Simulation summary

YHf₃N₄ in P6₃/mmc; DFT-r2SCAN; G-modulus: 161 GPa; Young modulus: 396 GPa
FeTiTaO₆ in P4₂nm; r2SCAN+U; G-modulus: 109 GPa; Young modulus: 281 GPa
SrTh₃Bi₄ in Cmmm; r2SCAN+rVV10; G-modulus: 33 GPa; Young modulus: 83 GPa
Li3CuV4O12 in C2; r2SCAN+rVV10; G-modulus: 15 GPa; Young modulus: 39 GPa
Lu₃Al in P6₃/mmc; DFT-r2SCAN; G-modulus: 39 GPa; Young modulus: 94 GPa
RhPd₃Bi₈ in P2/m; r2SCAN+rVV10; G-modulus: 24 GPa; Young modulus: 67 GPa
half-Heusler TaCoSn; DFT-r2SCAN; G-modulus: 96 GPa; Young modulus: 243 GPa
Ac₃Zn₈ in Immm; DFT-r2SCAN; G-modulus: 19 GPa; Young modulus: 51 GPa
Hf₄NiAs in I422; DFT-r2SCAN; G-modulus: 47 GPa; Young modulus: 128 GPa
SiO2 in I-42d; DFT-r2SCAN; G-modulus: 32 GPa; Young modulus: 68 GPa [measured: SiO2 (amorphous): Young's modulus 72.4 GPa (fiber); SiO2 (amorphous, vitreous): shear modulus 31 GPa (298 K)]
Ta₅W in C2/m; r2SCAN+rVV10; G-modulus: 76 GPa; Young modulus: 204 GPa
InGa₃O₆ in P1̄; r2SCAN+rVV10; G-modulus: 70 GPa; Young modulus: 184 GPa
AgCdAlTe₃ in Cm; DFT-r2SCAN; G-modulus: 15 GPa; Young modulus: 42 GPa
MnAsO4 in P21/c; r2SCAN+U; G-modulus: 46 GPa; Young modulus: 114 GPa
Ti₂NbC in C2/m; DFT-r2SCAN; G-modulus: 55 GPa; Young modulus: 148 GPa
In₃HfO₆ in R3̄; DFT-r2SCAN; G-modulus: 44 GPa; Young modulus: 121 GPa